Simulation summary

[r²SCAN+rVV10] bare Ru(0001), C atom (bonded to 3 H and C; one of 4 alike) of intact adsorbed Hf(NEtMe)4, coverage 0.63 per nm²: shortest C–H bond length = 1.09 Å, longest C–H bond length = 1.10 Å, C–C bond length = 1.50 Å, height above the topmost non-hydrogen atom of the adsorbate-free surface = 3.2 Å
[r²SCAN+rVV10] adsorbate-free Cu(111), C atom (in C6H15InN; bonded to 3 H and N; one of 2 alike) of reacted (3-dimethylaminopropyl)dimethylindium (split into C6H15InN (on Cu) and CH3 (on Cu)), adsorbate coverage of 1.14 per nm² (remark: other products may be lower): shortest C–H bond length = 1.09 Å, longest C–H bond length = 1.10 Å, d(C–N) = 1.47 Å, height above the topmost non-hydrogen atom of the adsorbate-free surface = 3.0 Å